* HgO4PdZn2 in P2/m, (001) slab: r²SCAN (remark: may be polar) surface energy σ 1.22 J/m2
* BaGe3Ru in I4mm, (100) slab: r²SCAN surface energy σ 0.83 J/m2